Computed values

r²SCAN+rVV10 predicts that TlAuO2 [R-3m] has a magnetic moment of 0.00 μ_B/atom. r2SCAN meta-GGA predicts that Ru$_{16}$AuSi$_{15}$ [Fm$\bar{3}$m] has a magnetic moment of 0.00 μ_B/atom. r2SCAN meta-GGA gives Zr$_5$Fe$_4$As$_4$ [R3m] a magnetic moment of 0.00 μ_B/atom. HSE06 hybrid DFT gives Ba3Ti2O7 [Fmm2] a magnetic moment of 0.00 μ_B/atom. HSE06 hybrid DFT gives Na$_2$GeSe$_3$ [P2$_1$/c] a magnetic moment of 0.00 μ_B/atom. HSE06 hybrid DFT gives Sr4SnN4 [P-1] a magnetic moment of 0.00 μ_B/atom. r2SCAN meta-GGA predicts that Ba16LaAg8Sc7O32 [I4/mmm] has a magnetic moment of 0.00 μ_B/atom. r²SCAN+rVV10 gives ScInS3 [Fddd] a magnetic moment of 0.00 μ_B/atom. r²SCAN+rVV10 predicts that Sc2IrAg [Fm-3m] has a magnetic moment of 0.00 μ_B/atom. r²SCAN+rVV10 predicts that ordered CdTe$_{0.2}$Se$_{0.8}$ [I$\bar{4}$m2] has a magnetic moment of 0.00 μ_B/atom. HSE06 hybrid DFT predicts that BaCa2MgSi2O8 [P-3] has a magnetic moment of 0.00 μ_B/atom. r²SCAN+rVV10 predicts that SrBe(AsO$_4$)F [Cc] has a magnetic moment of 0.00 μ_B/atom. r²SCAN+rVV10 gives CsTl2Bi2Br9 [P-3m1] a magnetic moment of 0.00 μ_B/atom. HSEsol predicts that Zn$_{16}$GeSi$_{16}$Sb$_{31}$ [C2] has a magnetic moment of 0.00 μ_B/atom. r²SCAN+rVV10 gives LiB (lithium monoboride) [R$\bar{3}$m] a magnetic moment of 0.00 μ_B/atom. r2SCAN meta-GGA gives LiAl3As2Te2 [P-4m2] a magnetic moment of 0.00 μ_B/atom.